First-principles data

Task: estimate the PBE0-D3(BJ) result for the gas-phase reaction SbBr3 + H2O → SbBr2(OH) + HBr (remark: not checked against measurements).
Answer: reaction enthalpy change, ΔH_rxn (298 K) 59.1 kJ/mol and ΔS of reaction at T = 298 K and p = 1 bar 9 J/(mol K)

Task: estimate the B2GP-PLYP-D3(BJ)//ωB97X-D3(BJ) result for gaseous ZnCl2(NCMe) (name: (acetonitrile)dichlorozinc) (remark: not checked against measurements).
Answer: VIE 10.26 eV, adiabatic ionization energy 9.57 eV, adiabatic electron affinity (AEA) with the anion as a loose complex of fragments 0.94 eV and VDE of the anion (dissociated into weakly bound fragments) 2.83 eV

Task: estimate the r2SCAN-D4//ωB97X-D3(BJ) result for the gas-phase dissociative ionization e⁻ + Ge(NMe2)4 → Ge(NMe2)3⁺ + NMe2 + 2 e⁻ (remark: not checked against measurements).
Answer: Eth (thermochemical, 0 K) 8.43 eV

Q: What does CCSD(T)//ωB97X-D3(BJ) give for the gas-phase dissociative ionization e⁻ + GaMe(NH3) → GaMe + NH3⁺ + 2 e⁻ (remark: not checked against measurements)?
A: The Eth (thermochemical, 0 K) is 10.43 eV.